Simulation summary

wurtzite FH4N, -1% (0001) biaxial strain
functional: DFT (PBEsol)
CBM effective mass: 0.54 mₑ

CNNbTa [Pm], -1% (001) biaxial strain
functional: DFT (r2SCAN)
density of states N(E) averaged over approximately EF ± 0.2 eV: 0.509 states/eV per atom